Calculated properties

Calculations on ZnScGaSe2STe in P1, No. 1 with LAK (remark: doubtful: it includes the strain energy of another functional's geometry) yield an energy relative to the composition-weighted average of ZnScGaSe3Te and ZnScGaS3Te in their P1 forms of 3.974 meV per atom.